Calculated properties

At the DFT (r2SCAN) level, Sr2NiAuN (P4/mmm) shows an average Bader volume per Sr atom of 18.3 Å3, an average Bader volume per Ni atom of 18.7 Å3, an average Bader volume per Au atom of 34.0 Å3 and an average Bader volume per N atom of 14.4 Å3.
At the DFT (r2SCAN) level, LiSbP4O12 (C2/c, #15) shows an average Bader volume per Li atom of 3.0 Å3, an average Bader volume per Sb atom of 15.6 Å3, an average Bader volume per P atom of 2.8 Å3 and an average Bader volume per O atom of 16.0 Å3.
At the DFT (r2SCAN) level, LiIn2GaF6 (Fm-3m, #225) shows an average Bader volume per Li atom of 3.5 Å3, an average Bader volume per In atom of 22.9 Å3, an average Bader volume per Ga atom of 6.5 Å3 and an average Bader volume per F atom of 13.6 Å3.
At the DFT (r2SCAN) level, BaAgW2O8 (P-1, #2) shows an average Bader volume per Ag atom of 18.2 Å3, an average Bader volume per Ba atom of 26.0 Å3, an average Bader volume per W atom of 9.3 Å3 and an average Bader volume per O atom of 15.1 Å3.
According to DFT (r2SCAN), V2Au (C2/m, #12) has an average Bader volume per V atom of 12.0 Å3 and an average Bader volume per Au atom of 20.6 Å3.
According to DFT (r2SCAN), K2TiHF7 (P21/m, #11) has an average Bader volume per K atom of 19.0 Å3, an average Bader volume per Ti atom of 6.4 Å3, an average Bader volume per H atom of 1.0 Å3 and an average Bader volume per F atom of 16.1 Å3.
According to DFT (r2SCAN), AuOCl (R-3, #148) has an average Bader volume per Au atom of 18.5 Å3, an average Bader volume per O atom of 11.7 Å3 and an average Bader volume per Cl atom of 27.6 Å3.
According to r²SCAN+rVV10, C10H12O4N2 (P-1, #2) has an average Bader volume per C atom of 8.5 Å3, an average Bader volume per H atom of 5.0 Å3, an average Bader volume per O atom of 15.0 Å3 and an average Bader volume per N atom of 16.0 Å3.